Calculated properties

1. C4H4CuN4O6 (Pmna): HSE06 calculated Eg^dir 3.81 eV
2. RbCoBr2F (P21/m): r2SCAN+U+rVV10 cell volume per atom 24.6 Å^3/atom
3. K2CeI4Br2 (C2/m): r2SCAN+rVV10 average volume of potassium atoms by Bader partitioning 24.9 Å^3, average volume of cerium atoms by Bader partitioning 19.5 Å^3, average volume of iodine atoms by Bader partitioning 52.1 Å^3, average volume of bromine atoms by Bader partitioning 41.9 Å^3
4. Y3Mg3NiPt2 (P-62m): r²SCAN formation enthalpy -0.76 eV per atom
5. Sr2Pd3InSn4 (P-4m2): r²SCAN formation enthalpy -0.67 eV per atom
6. 4H-Cu (P63/mmc): r²SCAN R(450 nm) 63 %, R(550 nm) 71 %, R(633 nm) 71 %, R(650 nm) 71 %
7. Sr6BiSb2As (P21/c): r2SCAN+rVV10 formation energy relative to the convex hull 70 meV atom⁻¹, cohesive energy (E_coh) 3.46 eV per atom, mass density 4.40 g/cm3, formation energy per atom including spin-orbit coupling -1.174 eV per atom
8. C12H10CdN6O3 (P-1): r2SCAN+rVV10 electric field gradient (EFG) Vzz at cadmium nuclei -4.58 ×10²¹ V/m², quadrupole asymmetry parameter for cadmium 0.37
9. SrLa2Ni2 (P4/mbm): r²SCAN first-neighbor distance r(Ni–Ni) 2.53 Å, shortest La–Ni bond length 2.96 Å, shortest Sr–Ni bond length 3.27 Å
10. AgIBr4 (C2/c): r2SCAN+rVV10 shifted to the HSE06 gap RI at 589 nm (along b) 1.90, RI at 589 nm (21° from the c axis) 3.19, 589 nm refractive index along an indicatrix axis inclined at 20° to a 3.22
11. V4FeRu5 (P4/mmm): r2SCAN + SOC magnetocrystalline anisotropy energy per unit volume -0.79 MJ/m³, magnetocrystalline anisotropy (MCA) -0.13 meV per magnetic atom, spin part of the magnetisation 0.19 T
12. Sr5Ru2N7 (P-1): r2SCAN shifted to the HSE06 gap calculated absorption onset energy minus bandgap 0.07 eV, photon energy at which the direct absorption coefficient reaches 10 μm⁻¹ 1.60 eV, coefficient of direct absorption for 589 nm light 21 per μm, ideal solar cell efficiency η (thickness L = 0.5 μm, direct absorption) 30.8 %